Calculated properties

We ran DFT (PBEsol) on Mo₆C₅ (C2/m) and found that its formation energy is 0.0 eV per atom.

We ran DFT (PBEsol) on a Sr₂InPO₆(110) slab (Fm3̄m) (slab thickness = 8.2 Å) and found that its mean distance to the nearest neighbour is 1.928 Å, its distance between the film's outermost nuclei is 7.773 Å and its shortest distance between two atoms is 1.573 Å.